DFT results

formula & case & functional & remark & result \\
\hline
initially clean HfN(100) after adsorption of 9.8 F atoms per nm² & reaction F(g) → F(surface), lateral cell area of 0.81 nm² & RPBE//r²SCAN+rVV10 & not checked against measurements; a rebuilt layer, which a real surface needn't reach; r2SCAN+rVV10's magnetism here may be an artefact & average reaction energy from zero to this coverage -5.67 eV \\
antiferrodistortive SrTiO3 & Tc_Ti, charge -1, spin 1, about C2h symmetry, nucleus: O with 2 Ti at 1.91 to 2.00 Å and 2 Sr at 2.65 to 2.71 Å, 4.42 Å from the atom with the most spin, mean of 4 alike & DFT-HSE06 & some of the distortion may be the host's own & smallest-magnitude principal value of the ¹⁷O hyperfine tensor -0.21 MHz; principal component of A(¹⁷O) with the second-largest magnitude -0.23 MHz; oxygen-17 hyperfine interaction tensor eigenvalue farthest from zero -1.27 MHz; core correction A1c to the ¹⁷O Fermi-contact hyperfine coupling 0.32 MHz \\
amorphous SiO2 with 4.1 OH/nm² & band of the antisymmetric Si-O stretch of OH bonded to Si (mixed with the Si-O stretch of O bonded to Hf and Si; 2 modes per cell) at the reacting site before the step O-H* + (O)2Hf(NEtMe)2* → (O)3Hf(NEtMe)* + HNEtMe (earlier: Hf(NEtMe)4 binds at O-H and loses NEtMe as HNEtMe, then the grafted group loses NEtMe as HNEtMe to another O-H), lateral cell size 1.5 nm² & DFT-PBEsol & not checked against measurements; one small patch, and a learned potential made the glass; rough, from few k-points & IIR per cell (in-plane, x + y) 270 km/mol \\
Cl-terminated Si0.5Ge0.5(100)-(2×1) (one Cl per dimer atom) & surface Ge atom (bonded to Cl and 2 Si, and to O of the adsorbate; 2.1 Å below the adsorbate-free surface's top heavy atom) beside reacted RuO4 (split into O2Ru (on Ge and Si), O (on Ge and Si) and O (on Si)), θ = 0.82 nm⁻² & r²SCAN ΔSCF on r²SCAN+rVV10 geometries & its lab check passed, but had no case like this; one random arrangement of the alloy; a 3p hole stands in for the 3d one; other products may be lower & Ge 3d5/2 binding energy (referenced to the vacuum level of the adsorbate-free surface, calibrated to one measured line) 36.18 eV; EB(Ge 3d5/2) − EB(substrate Ge 3d5/2) 1.20 eV; Ge 3d5/2 core-level shift excluding final-state screening, relative to the same line of the substrate 0.68 eV; final-state contribution to the Ge 3d5/2 core-level shift relative to the substrate peak 0.52 eV \\
SnF4(001) & ligand transfer F* + AlCl2(CH3) → Cl* + AlFCl(CH3), which hands Cl to a top Sn atom (originally bonded to 6 F), 1.65 nm² cell & ωB97M-V//r²SCAN+rVV10 & r2SCAN+rVV10 missed its lab check on barriers; a higher saddle may lie on the way & intrinsic activation energy (relative to the adsorbed reactant) 0.27 eV; transition state energy with respect to the separated reactants -0.98 eV; reverse barrier from the adsorbed products 0.71 eV; overall barrier including desorption (largest rise from any state to a later one) 1.09 eV \\
perovskite-phase BaZrO3 with 1 magnesium substituted for zirconium and 1 oxygen vacancy for every 8 formula units & lowest-energy config. found, stress = 0, SG P4mm, pseudocubic a ≤ b ≤ c & PBEsol on r²SCAN+rVV10 geometries & not checked against measurements; its symmetry isn't settled & average Born effective charge of Mg along the a axis 2.60 e; avg. Mg Born effective charge (BEC, bb component) 2.60 e; ⟨Z*cc⟩ of Mg 1.80 e; average Born effective charge of O along the a axis -2.82 e; avg. O Born effective charge (BEC, bb component) -2.82 e; ⟨Z*cc⟩ of O -2.78 e \\
ZnO & S_O–V_O, charge +1, spin 1/2, about Cs symmetry, nucleus: Zn with 2 O at 1.93 Å and 1 S at 2.24 Å, with the most spin & DFT-HSE06 & this charge is never the stable one; the isotropic part lacks core polarization & ⁶⁷Zn A-tensor principal value closest to zero 90.9 MHz; ⁶⁷Zn HFC tensor eigenvalue of intermediate magnitude 91.2 MHz; ⁶⁷Zn HFC tensor eigenvalue of greatest magnitude 116 MHz \\
2H-MoSe2 (P63/mmc) with Te on 6.25% of the Se sites (2.0×10²¹ cm⁻³) & bulk layered crystal, periodic array of neutral dopants, at the undoped r2SCAN+rVV10 lattice, no spin-orbit coupling & LAK on r²SCAN+rVV10 geometries & not checked against measurements & doping-induced valence band edge shift (aligned at the host cores) 0.024 eV; retained spectral weight at the valence band maximum (VBM) 98 %; percentage contribution of tellurium to the valence band maximum (VBM) 1.3 %; conduction-band shift ΔEc relative to the undoped crystal, aligned at the host cores -0.024 eV; CBM spectral weight 98 %; percentage contribution of tellurium to the conduction band minimum (CBM) 3.7 % \\
β-Si3N4(0001) (6.0 NH2/nm², 6.0 NH/nm²) & C atom (in C8H21N3Ta; bonded to 3 H and C; one of 5 alike) of the adsorbed product of the step N-Ta(NtBu)(NEt2)2* + NH3 → N-Ta(NtBu)(NH2)(NEt2)* + HNEt2 (earlier: Ta(NtBu)(NEt2)3 binds at N-H and loses NEt2 as HNEt2), θ = 0.67 nm⁻² & PBEsol ΔSCF on r²SCAN+rVV10 geometries & its lab check passed, but had no case like this; the product may have lower forms & C 1s binding energy (referenced to the vacuum level of the adsorbate-free surface, calibrated to one measured line) 289.04 eV \\
missing C atom near the SiO2/4H-SiC(1-100) interface & 4H-SiC side of interface 2, depth 2.1 Å, site with 4 Si neighbors & DFT-HSE06 & one site in one model; shallow levels aren't counted; the defect moves or rebonds away from this site & stable charge state at the VBM of 4H-SiC 2 e; stable charge state for EF at the 4H-SiC conduction band minimum -2 e \\
SiO2 on Si0.75Ge0.25(001) strained to Si & Si atom (bonded to 3 O at 1.63 to 1.65 Å and 1 Si at 2.38 Å; 2.2 Å from the defect's centre; 0.1 Å into the amorphous SiO2 from the interface) at a Si vacancy (charge 0; 2.0 Å into the Si0.75Ge0.25 from the interface) in a stack & HSE06 ΔSCF & atoms' shifts narrowly missed their lab check; one small model of the interface; the alloy is an ordered stand-in; atoms move off their sites; the frozen core made Si's shifts 12% too large in test molecules; includes this model's interface dipole & ΔEB(Si 2p) with respect to the mean EB inside the Si0.75Ge0.25 without the defect 2.93 eV \\
the reaction CoCp(CO)2(g) + 2/3 Si3H8(g) → CoSi2(s) + CpH(g) + 2 CO(g) + 13/6 H2(g) & - & rev-vdW-DF2 & this method missed its lab check, putting depositions too far uphill & electronic reaction energy ΔEr -0.15 eV; thermodynamic driving force as ΔG of reaction at 200 °C, each gas at 1 bar -2.25 eV; thermodynamic driving force as ΔG of reaction at 300 °C, each gas at 1 bar -2.65 eV; thermodynamic driving force as ΔG of reaction at 400 °C, each gas at 1 bar -3.05 eV \\